{"formula": "Bi₂(SO₄)₃ (bismuth sulfate)", "sg": "C2/c", "xc": "r²SCAN", "computed Kane energy of the transition across the least direct gap [eV]": 0.90}